First-principles data

Q: What does HSE06 give for Al_{Sn}–Al_{Sn} in cassiterite (SnO2) (charge -1, spin 1/2, about Cs symmetry, nucleus: Sn with 6 O at 2.04 to 2.21 Å, 2.21 Å from the atom with the most spin) (remark: the isotropic part lacks core polarization)?
A: The smallest-magnitude ¹¹⁹Sn A-tensor principal component is 128 MHz, the intermediate-magnitude principal component of the tin-119 hyperfine interaction is 132 MHz and the principal ¹¹⁹Sn hyperfine coupling constant of largest magnitude is 153 MHz.